Simulation summary

Ca<sub>2</sub>LaGaCu<sub>2</sub>Se<sub>6</sub> (space group Pm) by DFT (PBEsol) => formation enthalpy -1.15 eV/atom
YAuSn<sub>2</sub>S<sub>4</sub> (space group P2/m) by SevenNet-l3i5 (machine-learned potential) => formation enthalpy -0.69 eV/atom